First-principles data

## Pb4SnS5 in C2/m
rev-vdW-DF2 results
computed energy separation between the highest filled and lowest empty states: 0.066 eV

## In4GaBAs6 in P1
SG4 results
computed energy separation between the highest filled and lowest empty states: 0.000 eV

## Cu2ZnGeTe4 in I-42m
HSE06 results
computed energy separation between the highest filled and lowest empty states: 0.398 eV

## Hg6SSe5 in Cm, neutral mercury vacancy (site 2 of 6), 24-atom simulation cell
r2SCAN results
computed energy separation between the highest filled and lowest empty states: 0.000 eV

## CdZnTe2 in P3m1, neutral Zn interstitial, 36-atom cell
AM05 results
computed energy separation between the highest filled and lowest empty states: 0.029 eV

## Ag2HgSnS2Te2 in C2, arsenic-for-sulfur substitution, 1 out of 8
PBEsol results
computed energy separation between the highest filled and lowest empty states: 0.000 eV

## Pb4Sn2S3Se3 in Pmm2, neutral sulfur vacancy (site 1 of 3), 24-atom simulation cell
HSE06 results
remark: doubtful: the k-mesh, or the interpolation on it, may be too coarse
computed energy separation between the highest filled and lowest empty states: 0.106 eV

## SrAg2SiTe4 in I222, In substituting for Si, 1 in 4
optB88-vdW results
computed energy separation between the highest filled and lowest empty states: 0.000 eV

## Sc2Pd in Fd-3m, cobalt-for-palladium substitution, 1 out of 8
HSE06 results
computed energy separation between the highest filled and lowest empty states: 0.000 eV

## NiAs-type barium monoxide in P63/mmc, lutetium-for-barium substitution, x_Lu = 12.5%
HSE06 results
computed energy separation between the highest filled and lowest empty states: 0.000 eV

## Sr3GeO5 in P-43m, bismuth-for-germanium substitution, 1 out of 4
HSE06 results
computed energy separation between the highest filled and lowest empty states: 1.493 eV
M_tot per cell: 1 μ_B
maximum spin magnetic moment on a single atom: 0.185 μ_B

## CdHg5Se2Te4 in Cm
rMS-RPBEl results
computed energy separation between the highest filled and lowest empty states: 0.000 eV

## Pd3AgS4 in P42/m, neutral palladium vacancy (site 2 of 2), 32-atom simulation cell
PBEsol results
computed energy separation between the highest filled and lowest empty states: 0.000 eV

## Sn5Ge11 in P-4m2, neutral Sn vacancy (site 3 of 3), 32-atom cell
HSE06 results
computed energy separation between the highest filled and lowest empty states: 0.000 eV

## beta-germanium(IV) nitride, silver-for-germanium substitution, x_Ag = 5.56%
DD-RSH-CAM results
computed energy separation between the highest filled and lowest empty states: 1.722 eV
M_tot per cell: 3 μ_B
maximum spin magnetic moment on a single atom: 0.688 μ_B

## Cu2HgSiS2Te2 in C2, zinc-for-copper substitution, 1 out of 8
PBEsol results
computed energy separation between the highest filled and lowest empty states: 0.000 eV

## TiIrCoGe in I-4m2, neutral germanium-on-cobalt antisite, 32-atom simulation cell
vdW-DF-C09 results
computed energy separation between the highest filled and lowest empty states: 0.000 eV

## ZrTiSi2Se2 in P4mm, neutral selenium-on-silicon antisite, 24-atom simulation cell
HSE06 results
computed energy separation between the highest filled and lowest empty states: 0.000 eV

## In6GaAs2Sb5 in Cm
HSE06 results
computed energy separation between the highest filled and lowest empty states: 0.015 eV

## Cd4Zn4Se7Te in Pm, In substituting for Zn (site 4 of 4), 1 in 8
HSE06 results
computed energy separation between the highest filled and lowest empty states: 0.000 eV

## Cd2HgTe3 in P3m1, neutral mercury vacancy (site 1 of 2), 36-atom simulation cell
r2SCAN results
computed energy separation between the highest filled and lowest empty states: 0.000 eV

## Sc3ZnN in Imma
HSE06 results
computed energy separation between the highest filled and lowest empty states: 0.053 eV

## CdSnPSb in P1, bismuth-for-tin substitution, 1 out of 10
LDA results
computed energy separation between the highest filled and lowest empty states: 0.000 eV

## Ga2Al2NP3 in P3m1, neutral nitrogen-on-aluminum antisite (next to 4 P), 32-atom simulation cell
HSE06 results
computed energy separation between the highest filled and lowest empty states: 0.000 eV

## Pb4SeTe3 in R-3m, antimony-for-tellurium substitution (site 3 of 3), x_Sb = 16.7%
GAM results
computed energy separation between the highest filled and lowest empty states: 0.000 eV

## Bi2Sb2Te3 in R-3m, neutral antimony vacancy, 28-atom simulation cell
HSE06 results
computed energy separation between the highest filled and lowest empty states: 0.000 eV

## Si8CGe7 in Pmm2, Bi substituting for Si (site 4 of 6), 1 in 16
r²SCAN+rVV10 results
computed energy separation between the highest filled and lowest empty states: 0.000 eV

## magnesium orthovanadate in Cmce, germanium-for-magnesium substitution (site 1 of 2), 1 out of 6
HISS results
computed energy separation between the highest filled and lowest empty states: 3.070 eV

## orthorhombic copper germanate, selenium-for-germanium substitution, x_Se = 25%
r²SCAN-L results
remark: not the ground state
computed energy separation between the highest filled and lowest empty states: 0.348 eV

## NaLi2LaBi2 in C2/m, calcium-for-sodium substitution, 1 out of 4
EV93 results
computed energy separation between the highest filled and lowest empty states: 0.000 eV

## Ag2CdSnS4 in Pm, neutral silver interstitial, 32-atom simulation cell
LDA results
computed energy separation between the highest filled and lowest empty states: 0.000 eV

## In4Ga4Te7I in Imma, far pair
HSE06 results
computed energy separation between the highest filled and lowest empty states: 0.000 eV